Simulation summary

[MACE-MPA-0 (machine-learned potential)] ordered Sn0.5Ge0.2Si0.3 (R3m): elastic constant C44 = 13.33 GPa, Poisson's ratio (Hill average) = 0.363, Vickers hardness (empirical estimate) = 2.543 GPa
[PBE+rVV10L] Bi1 Sb1 Te3 (R3m), atomically thin sheet, 2 layers: cleavage energy = 0.3 J/m2
[DFT (PBEsol)] ordered Hf0.5Zr3.5CN3 (Pm): density of states within about 0.4 eV of the Fermi level = 0.281 states/eV per atom, energy of mixing from Hf4CN3 and Zr4CN3 in the R-3m structure = 1.689 meV/atom
[PET-OMat-S+D3(BJ) (machine-learned potential)] wurtzite CdTe (P63mc), Cd-site Al, 1 in 18: substitution energy = 0.3 eV